Task: estimate the r²SCAN+rVV10 result for P-3m1 Co2AlSi2(11-20) on Fd-3m Ag2MoO4(110).
Answer: shortest nearest-neighbour distance across the interface 1.74 Å and interface dipole 0.05 eV

Q: What does r²SCAN+rVV10 give for LaMg (100)/MgSiN2 (100)?
A: The shortest nearest-neighbour distance across the interface is 2.29 Å and the interface dipole is -0.95 eV.

Task: estimate the r²SCAN+rVV10 result for I4/mcm Pt3Ge(112) on P4/nmm TmOI(001).
Answer: shortest nearest-neighbour distance across the interface 2.67 Å and interface dipole 1.15 eV

Task: estimate the r²SCAN+rVV10 result for MnGa (001)/PbClF (001).
Answer: shortest nearest-neighbour distance across the interface 2.60 Å

Q: What does r²SCAN+rVV10 give for ZrMo2 (110)/SnTe (110)?
A: The shortest nearest-neighbour distance across the interface is 2.72 Å and the interface dipole is -0.80 eV.

Q: What does r²SCAN+rVV10 give for LaMg (100)/SiS2 (010)?
A: The shortest nearest-neighbour distance across the interface is 2.48 Å and the interface dipole is -2.58 eV.

Q: What does r²SCAN+rVV10 give for VIr3 (110)/Ca3GeO (001)?
A: The shortest nearest-neighbour distance across the interface is 2.64 Å and the interface dipole is 2.67 eV.

Q: What does r²SCAN+rVV10 give for Hf5Si3 (10-10)/Y2O3 (110)?
A: The shortest nearest-neighbour distance across the interface is 2.07 Å and the interface dipole is 3.02 eV.

Task: estimate the r²SCAN+rVV10 result for Pt (100)/NdSF (001).
Answer: shortest nearest-neighbour distance across the interface 2.39 Å and interface dipole 0.95 eV

Task: estimate the r²SCAN+rVV10 result for Cmcm HfTe5(010) on P21/m Zn3Mo2O9(001).
Answer: shortest nearest-neighbour distance across the interface 3.04 Å and interface dipole -0.29 eV

Task: estimate the r²SCAN+rVV10 result for Im-3m V(110) on R-3 ZnGeO3(0001).
Answer: shortest nearest-neighbour distance across the interface 2.22 Å and interface dipole 1.58 eV

Task: estimate the r²SCAN+rVV10 result for Hf (10-10)/Sr3BiN (110).
Answer: shortest nearest-neighbour distance across the interface 3.21 Å and interface dipole 2.20 eV

Task: estimate the r²SCAN+rVV10 result for Pd2B (110)/rhombohedral InSe (0001).
Answer: shortest nearest-neighbour distance across the interface 2.56 Å and interface dipole -0.03 eV

Q: What does r²SCAN+rVV10 give for Ru4Si3 (001)/Cs2O (0001)?
A: The shortest nearest-neighbour distance across the interface is 3.19 Å and the interface dipole is 3.07 eV.

Task: estimate the r²SCAN+rVV10 result for Pm-3m MgPd(100) on I23 Bi12SiO20(100).
Answer: shortest nearest-neighbour distance across the interface 1.95 Å and interface dipole -0.85 eV

Q: What does r²SCAN+rVV10 give for TaO2 (100)/CuGaO2 (11-20)?
A: The shortest nearest-neighbour distance across the interface is 1.82 Å and the interface dipole is 0.87 eV.

Task: estimate the r²SCAN+rVV10 result for CuAl2 (110)/Si2CN4 (100).
Answer: shortest nearest-neighbour distance across the interface 1.85 Å and interface dipole -0.23 eV

Q: What does r²SCAN+rVV10 give for LuMg (100)/In2S3 (001)?
A: The shortest nearest-neighbour distance across the interface is 2.48 Å and the interface dipole is -2.01 eV.

Task: estimate the r²SCAN+rVV10 result for YGe3 (010)/ZnPtF6 (11-20).
Answer: shortest nearest-neighbour distance across the interface 2.11 Å and interface dipole -3.85 eV

Task: estimate the r²SCAN+rVV10 result for Pd4S (110)/AlSb (110).
Answer: shortest nearest-neighbour distance across the interface 2.44 Å and interface dipole 0.41 eV

Task: estimate the r²SCAN+rVV10 result for P21/m MoTe2(001) on Fm-3m HfO2(111).
Answer: shortest nearest-neighbour distance across the interface 3.27 Å and interface dipole -0.39 eV

Q: What does r²SCAN+rVV10 give for LaRh2 (111)/MgAl2Se4 (0001)?
A: The shortest nearest-neighbour distance across the interface is 2.45 Å and the interface dipole is -0.28 eV.

Task: estimate the r²SCAN+rVV10 result for Co2FeAl (110)/KMgH3 (110).
Answer: shortest nearest-neighbour distance across the interface 1.63 Å and interface dipole 2.28 eV

Task: estimate the r²SCAN+rVV10 result for TaRuSb (110)/BiAlO3 (11-20).
Answer: shortest nearest-neighbour distance across the interface 1.86 Å